| compound | system | functional | remark | E<sub>ad</sub> (negative values indicate attraction to the surface) [eV] |
|---|---|---|---|---|
| SiPh(OMe)3 adsorbed on amorphous SiO2 with 4.1 Si-CH3 per nm² | coverage 0.69 per nm², intact | r2SCAN+rVV10 | not checked against measurements; one small patch, and a learned potential made the glass | -0.86 |
| NiCp2 adsorbed on amorphous HfO2 with 6.7 OH per nm² | coverage 0.84 per nm², intact | ωB97M-V//r2SCAN+rVV10 | not checked against measurements; one small patch, and a learned potential made the glass | -1.11 |